{"formula": "zinc blende GaN with Mg on 16.7% of the cation sites and Sn on 16.7% of the cation sites", "case": "stress-free, one quasi-random Ga32Mg8Sn8N48 cell", "xc": "r2SCAN meta-GGA", "remark": "not checked against measurements", "cell length a [Å]": 4.604}